With r²SCAN+rVV10, we obtain for antimony(III) oxyfluoride (space group Pnma, no. 62) a ΔE_hull of 57 meV per atom, a cohesive energy of 4.06 eV atom⁻¹, a crystallographic density D_x of 6.03 g/cm^3 and a formation energy with SOC of -1.873 eV atom⁻¹.
Calculations on the point defect As(S) in HfP₂S₆ (space group Fdd2, no. 43) (Wyckoff position 16b at (0.01, 0.23, 0.17)) with r²SCAN+rVV10 with HSE06 band edges yield an unpaired electron count at charge +2 of 1, an unpaired electron count at charge +1 of 0.00, an unpaired electron count at charge 0 of 1 and an unpaired electron count at charge -1 of 0.00.
With r²SCAN with HSE06 band edges, we obtain for the point defect W(Si) in 3C-silicon carbide an unpaired electron count at charge +2 of 0.00, an unpaired electron count at charge +1 of 1 and an unpaired electron count at charge 0 of 2.
With r2SCAN, we obtain for the (101̄0) surface plane of LaMgPd (space group P6̄2m, no. 189) (top layer La, then Pd) a γ_surf of 1.0 J m⁻².